First-principles data

otherwise H-covered Si(001)-2×1, reaction Si3H8(g) → Si3H7* + H* (dissociative adsorption) at the two atoms of one dimer (bare Si and bare Si), 2.36 nm² cell by rev-vdW-DF2//r2SCAN+rVV10 (remark: r2SCAN+rVV10 missed its lab check on barriers) => E$_a$ (from the adsorbed state) 0.12 eV, energy of the activated complex with the isolated reactants taken as zero -0.52 eV, reverse activation energy 1.97 eV, overall reaction barrier, taken as the largest uphill energy difference from any earlier to any later state 0.12 eV
methylated amorphous SiO$_2$ with 2.8 Si-CH$_3$/nm² and 1.4 OH/nm² (model of SiOCH), reaction nPrCOOH → C4H7O2* + H* (by O-H scission, opening one of the surface's Si-O bonds; nPrCOOH = butanoic acid), A = 1.45 nm² per cell by HSE06-D3(BJ)//r2SCAN+rVV10 (remark: r2SCAN+rVV10 missed its lab check on barriers; one patch of a glass that a learned potential made; the slab may have a lower form) => E$_a$ from the adsorbed state 1.71 eV, transition-state level, with the zero of energy at the separated reactants 0.71 eV